* Ga6BiPO14 (space group R3m): SevenNet-0 (machine-learned potential) bulk modulus 112 GPa
* GeC3Si12 (space group Pm, monoclinic): GFN1-xTB (tight binding) bulk modulus 97 GPa
* BiSb3Se2TeS3 (space group Cm): PET-OMAD-S+D3(BJ) (machine-learned potential) bulk modulus 47 GPa
* Ta2NbSi6 (space group C222, orthorhombic): PET-MAD-S 1.6 (machine-learned potential) bulk modulus 163 GPa
* InAlO3 (space group R3c): SevenNet-l3i5 (machine-learned potential) bulk modulus 167 GPa
* Ga2SeS (space group P-6m2): PET-OMat-S+D3(BJ) (machine-learned potential) bulk modulus 33 GPa
* Al5CuNi4 (space group C2/m, monoclinic): SevenNet-0 (machine-learned potential) bulk modulus 134 GPa
* Mo4S4Se3Te (space group Pm, monoclinic): rev-vdW-DF2 bulk modulus 52 GPa
* ZrPbGeSiO8 (space group I-4, tetragonal): MACE-MPA-0+D3(BJ) (machine-learned potential) bulk modulus 183 GPa
* In5P3As2 (space group R3m): PET-MAD-S 1.6 (machine-learned potential) bulk modulus 61 GPa
* AlGa2P2As (space group Imm2, orthorhombic): PET-MAD-S 1.6 (machine-learned potential) bulk modulus 74 GPa
* Mg2SnSiN4 (space group I-4, tetragonal): GGA-PBE bulk modulus 144 GPa
* PbGeSe2 (space group Pmc21, orthorhombic): LDA bulk modulus 43 GPa
* Li4TaNb3O12 (space group R3, rhombohedral): MACE-MPA-0+D3(BJ) (machine-learned potential) bulk modulus 112 GPa
* LuSc2N3 (space group P-3m1, trigonal): MACE-MPA-0 (machine-learned potential) bulk modulus 196 GPa
* K2NaAlAsP (space group Ima2, orthorhombic): GGA-PBE bulk modulus 23 GPa